Simulation summary

Compound	System	Method	Remark	Result
a-Ta₂O₅ with 4.7 surface OH sites per nm²	etch step *Ta + *OH + HF(g) → *Ta-F + H2O(g) (HF turning OH into H2O), at a site with one Ta that starts bonded to O at 1.90, O at 1.90, O at 1.90, O at 2.04, O at 2.09 and O at 2.10 Å, 1.27 nm² cell	rev-vdW-DF2//r2SCAN+rVV10	not checked against measurements; a higher saddle may lie on the way; one patch of a glass that a learned potential made; the saddle covers only a later part of the step; the surface is metastable, as it has a lower form	ΔE‡ measured from the separated reactants -0.48 eV
vitreous Hf₂Si₂O₅N₂	reaction Si-N + H2 → Si-H + H-N of one molecule with one Si-N bond, at one 1.71 Å bond picked for a low transition state, with the attacked Si bonded to 2 O and 2 N, and the leaving N to 1 Si and 3 Hf at angles of 84°, 123° and 134° to the bond	r2SCAN+rVV10	barely checked against measurements; a learned potential made the glass; other bonds change too; probably about 0.2 eV too low, to judge by coupled cluster on molecules; the search is unsure in glasses with a metal; the attacked bond doesn't fully break; a higher saddle may lie on the way	relative TS energy ΔE_TS (w.r.t. the gas-phase reactant and guest-free glass) 1.34 eV; E_TS − E(lowest state of the molecule beside the bond) 1.27 eV
amorphous WO3	reaction W-O + HF → W-F + H-O of one molecule with one W-O bond, at one 1.93 Å bond picked as typical, with the attacked W bonded to 6 O, and the leaving O to 2 W at an angle of 109° to the bond	r2SCAN on r2SCAN+rVV10 geometries	barely checked against measurements; a learned potential made the glass; its cells are open ones, with large voids; probably about 0.2 eV too low, to judge by coupled cluster on molecules; the search is unsure in glasses with a metal; the attacked bond doesn't fully break	relative TS energy ΔE_TS (w.r.t. the gas-phase reactant and guest-free glass) 0.51 eV; E_TS − E(lowest state of the molecule beside the bond) 0.86 eV
amorphous SiO₂ carrying 2.1 O-bound trimethylsilyl groups and 2.1 OH on each square nanometer	etch step (*O)3Si(OH) + HF(g) + NH3(g) → (*O)2SiF(OH) + *OH + NH3(g) (HF breaking the Si-O back bond, with NH3 as the proton's relay), at the Si that starts bonded to O at 1.60, O at 1.61, O at 1.62 and O at 1.65 Å, whose 1.61 Å bond breaks, 1.45 nm² cell	RPBE//r2SCAN+rVV10	r2SCAN+rVV10 missed its lab check on barriers; a lower path may exist; one patch of a glass that a learned potential made; one site of one small amorphous model	ΔE‡ measured from the separated reactants 1.08 eV; activation energy of the reverse reaction starting from the adsorbed products 0.01 eV